Computed values

crystal, case, theory, remark, result
amorphous InGaZnO4, "O atom (neighbours Ga at 1.87 Å (which has 4 O), Zn at 1.88 Å (4 O), Zn at 1.92 Å (3 O); 2.94 Å from the defect) at an O vacancy (charge +1; the missing O was bonded to 3 In and 1 Zn; nearest metals In at 1.8 Å, Zn at 1.9 Å, In at 2.5 Å, In at 2.6 Å and Ga at 3.5 Å)", LAK on r²SCAN geometries, a learned potential made the glass; this form is never the stable one in HSE06, Ns↑ − Ns↓ in the atom's PAW sphere 0.006 electrons; α minus β p-electron population in the atom's PAW sphere 0.055 electrons
a-In–Ga–Zn–O with cation ratio In:Ga:Zn = 3:1:1, "In atom (neighbours O at 2.11, 2.11, 2.18, 2.21 and 2.31 Å; nearest metal Zn at 3.07 Å; 1.97 Å from the defect) with the most spin in its sphere at an O vacancy (charge +1; the missing O was bonded to 3 In; nearest metals In at 2.0 Å, In at 2.1 Å, In at 2.3 Å, In at 3.3 Å and Ga at 3.6 Å)", LAK on r²SCAN geometries, a learned potential made the glass; it may ionize in a larger cell; this form is never the stable one in HSE06, Ns↑ − Ns↓ in the atom's PAW sphere 0.043 electrons; α minus β p-electron population in the atom's PAW sphere 0.033 electrons; d-orbital spin population in the atom's PAW sphere 0.010 electrons
amorphous Ga2O3, "O atom (neighbours Ga at 1.85 Å (which has 4 O), Ga at 1.89 Å (3 O), Ga at 2.02 Å (5 O); 3.1 Å from the defect) at an O vacancy (charge +1; the missing O was bonded to 3 Ga; nearest metals Ga at 1.9 Å, Ga at 2.0 Å, Ga at 2.2 Å, Ga at 3.1 Å and Ga at 3.3 Å)", r2SCAN, a learned potential made the glass; this form is never the stable one in HSE06, Ns↑ − Ns↓ in the atom's PAW sphere 0.006 electrons; α minus β p-electron population in the atom's PAW sphere 0.045 electrons
a-In–Ga–Zn–O with cation ratio In:Ga:Zn = 1:3:6, "Zn atom (neighbours O at 1.88, 1.93 and 2.04 Å; H at 1.74 Å; nearest metal Zn at 2.96 Å; 1.74 Å from the defect) at interstitial H (charge 0; as H on metal; nearest metals Zn at 1.7 Å, Zn at 1.7 Å, Ga at 2.8 Å, Zn at 2.8 Å and Zn at 3.1 Å)", HSE06 on r²SCAN geometries, a learned potential made the glass; the structure isn't a minimum in HSE06; this form is never the stable one in HSE06, Ns↑ − Ns↓ in the atom's PAW sphere -0.016 electrons; α minus β p-electron population in the atom's PAW sphere 0.010 electrons; d-orbital spin population in the atom's PAW sphere 0.071 electrons
a-GaZnO (Ga:Zn = 1:2), "O atom (neighbours Ga at 1.85 Å (which has 4 O), Ga at 1.89 Å (5 O), Zn at 1.97 Å (4 O); H at 2.25 Å; 2.25 Å from the defect) at interstitial H (charge 0; as H on metal; nearest metals Zn at 1.8 Å, Zn at 2.3 Å, Zn at 2.4 Å, Ga at 2.7 Å and Ga at 2.8 Å)", HSE06 on r²SCAN geometries, a learned potential made the glass; the structure isn't a minimum in HSE06; this form is never the stable one in HSE06, Ns↑ − Ns↓ in the atom's PAW sphere 0.004 electrons; α minus β p-electron population in the atom's PAW sphere 0.071 electrons
amorphous In-Ga-Zn oxide (In:Ga:Zn = 5:1:6), "Ga atom (neighbours O at 1.81, 1.83 and 1.87 Å; nearest metal In at 3.02 Å; 1.81 Å from the defect) with the most spin in its sphere at an O vacancy (charge +1; the missing O was bonded to 2 In, 1 Ga and 1 Zn; nearest metals Ga at 1.8 Å, In at 2.0 Å, Zn at 2.4 Å, In at 2.7 Å and In at 3.6 Å)", r2SCAN, a learned potential made the glass; this form is never the stable one in HSE06, Ns↑ − Ns↓ in the atom's PAW sphere 0.060 electrons; α minus β p-electron population in the atom's PAW sphere 0.093 electrons; d-orbital spin population in the atom's PAW sphere 0.011 electrons
a-In–Ga–Zn–O with cation ratio In:Ga:Zn = 2:3:1, "In atom (neighbours O at 2.11, 2.11, 2.14, 2.17 and 2.19 Å; nearest metal Zn at 2.88 Å; 4.65 Å from the defect) at an O vacancy (charge +1; the missing O was bonded to 2 In and 1 Ga; nearest metals In at 2.3 Å, In at 2.4 Å, Ga at 2.9 Å, In at 3.0 Å and Zn at 3.4 Å)", HSE06 on r²SCAN geometries, a learned potential made the glass; it may ionize in a larger cell; this form is never the stable one in HSE06, Ns↑ − Ns↓ in the atom's PAW sphere 0.009 electrons; α minus β p-electron population in the atom's PAW sphere 0.000 electrons; d-orbital spin population in the atom's PAW sphere 0.000 electrons
amorphous Ga-Zn oxide (Ga:Zn = 1:5), "Zn atom (neighbours O at 1.94, 1.95 and 2.02 Å; nearest metal Zn at 2.76 Å; 1.75 Å from the defect) at an O vacancy (charge +1; the missing O was bonded to 4 Zn; nearest metals Zn at 1.8 Å, Zn at 1.9 Å, Zn at 2.4 Å, Zn at 3.0 Å and Zn at 3.1 Å)", LAK on r²SCAN geometries, a learned potential made the glass; this form is never the stable one in HSE06, Ns↑ − Ns↓ in the atom's PAW sphere 0.049 electrons; α minus β p-electron population in the atom's PAW sphere 0.052 electrons; d-orbital spin population in the atom's PAW sphere 0.008 electrons
amorphous In-Ga-Zn oxide (In:Ga:Zn = 3:1:2), "Ga atom (neighbours O at 1.89, 1.92, 1.95, 2.00 and 2.11 Å; nearest metal Zn at 2.81 Å; 4.25 Å from the defect) at interstitial H (charge 0; as H on metal; nearest metals Zn at 1.7 Å, Zn at 1.9 Å, Zn at 2.7 Å, In at 3.0 Å and Zn at 3.1 Å)", LAK on r²SCAN geometries, a learned potential made the glass; the structure isn't a minimum in HSE06; this form is never the stable one in HSE06, Ns↑ − Ns↓ in the atom's PAW sphere 0.002 electrons; α minus β p-electron population in the atom's PAW sphere 0.003 electrons; d-orbital spin population in the atom's PAW sphere 0.002 electrons
a-In–Ga–Zn–O with cation ratio In:Ga:Zn = 1:3:2, "O atom (neighbours Ga at 1.81 Å (which has 4 O), Ga at 1.81 Å (3 O), Zn at 1.97 Å (4 O); 3.06 Å from the defect) at an O vacancy holding one H (charge 0; as H on metal; the missing O was bonded to 2 Ga and 1 Zn; nearest metals Ga at 1.8 Å, Ga at 1.9 Å, Zn at 2.6 Å, Ga at 3.5 Å and Zn at 3.6 Å)", HSE06 on r²SCAN geometries, a learned potential made the glass; this form is never the stable one in HSE06, Ns↑ − Ns↓ in the atom's PAW sphere 0.008 electrons; α minus β p-electron population in the atom's PAW sphere 0.058 electrons
a-InGaO (In:Ga = 1:1), "In atom (neighbours O at 2.08, 2.08, 2.09, 2.10 and 2.26 Å; nearest metal Ga at 3.29 Å; 6.06 Å from the defect) at an O vacancy holding one H (charge 0; as H on metal; the missing O was bonded to 2 In and 1 Ga; nearest metals Ga at 1.8 Å, In at 2.3 Å, In at 2.6 Å, In at 3.7 Å and In at 3.7 Å)", HSE06 on r²SCAN geometries, a learned potential made the glass; it may ionize in a larger cell; this form is never the stable one in HSE06, Ns↑ − Ns↓ in the atom's PAW sphere 0.003 electrons; α minus β p-electron population in the atom's PAW sphere 0.001 electrons; d-orbital spin population in the atom's PAW sphere 0.000 electrons
a-InZnO (In:Zn = 1:1), "In atom (neighbours O at 2.13, 2.17, 2.18, 2.20, 2.21 and 2.58 Å; nearest metal Zn at 2.97 Å; 4.7 Å from the defect) at an O vacancy (charge +1; the missing O was bonded to 1 In and 2 Zn; nearest metals Zn at 1.7 Å, Zn at 1.9 Å, In at 2.1 Å, Zn at 3.4 Å and Zn at 3.5 Å)", LAK on r²SCAN geometries, a learned potential made the glass; this form is never the stable one in HSE06, Ns↑ − Ns↓ in the atom's PAW sphere 0.001 electrons; α minus β p-electron population in the atom's PAW sphere 0.000 electrons; d-orbital spin population in the atom's PAW sphere 0.000 electrons
amorphous In-Ga-Zn oxide (In:Ga:Zn = 5:1:3), "In atom (neighbours O at 2.08, 2.09, 2.15 and 2.32 Å; nearest metal Zn at 3.01 Å; 2.03 Å from the defect) with the most spin in its sphere at an O vacancy (charge +1; the missing O was bonded to 4 In; nearest metals In at 2.0 Å, In at 2.4 Å, In at 2.6 Å, In at 2.6 Å and Zn at 3.3 Å)", LAK on r²SCAN geometries, a learned potential made the glass; it may ionize in a larger cell, Ns↑ − Ns↓ in the atom's PAW sphere 0.125 electrons; α minus β p-electron population in the atom's PAW sphere 0.080 electrons; d-orbital spin population in the atom's PAW sphere 0.003 electrons
a-In–Ga–Zn–O with cation ratio In:Ga:Zn = 1:4:1, "H atom (neighbours Zn at 1.67 Å (which has 3 O), Zn at 2.05 Å (4 O), In at 2.15 Å (5 O); nearest O at 2.60 and 2.61 Å) at an O vacancy holding one H (charge 0; as H on metal; the missing O was bonded to 1 In, 1 Ga and 2 Zn; nearest metals Zn at 1.7 Å, Zn at 1.9 Å, Ga at 2.2 Å, In at 2.4 Å and Ga at 3.5 Å)", LAK on r²SCAN geometries, a learned potential made the glass; this form is never the stable one in HSE06, Ns↑ − Ns↓ in the atom's PAW sphere 0.001 electrons
a-InZnO (In:Zn = 5:1), "O atom (neighbours In at 2.07 Å (which has 3 O), In at 2.16 Å (6 O), In at 2.28 Å (6 O), In at 2.36 Å (6 O); 3.08 Å from the defect) at an O vacancy (charge +1; the missing O was bonded to 3 In; nearest metals In at 1.8 Å, In at 2.0 Å, In at 2.2 Å, In at 3.6 Å and In at 3.6 Å)", r2SCAN, a learned potential made the glass; this form is never the stable one in HSE06, Ns↑ − Ns↓ in the atom's PAW sphere 0.003 electrons; α minus β p-electron population in the atom's PAW sphere 0.062 electrons
a-InZnO (In:Zn = 1:2), "Zn atom (neighbours O at 1.90, 1.92 and 1.96 Å; nearest metal In at 2.86 Å; 3.41 Å from the defect) at an O vacancy holding one H (charge 0; as H on metal; the missing O was bonded to 4 Zn; nearest metals Zn at 1.7 Å, Zn at 1.8 Å, Zn at 2.3 Å, Zn at 3.2 Å and Zn at 3.4 Å)", LAK on r²SCAN geometries, a learned potential made the glass; this form is never the stable one in HSE06, Ns↑ − Ns↓ in the atom's PAW sphere -0.006 electrons; α minus β p-electron population in the atom's PAW sphere -0.002 electrons; d-orbital spin population in the atom's PAW sphere 0.018 electrons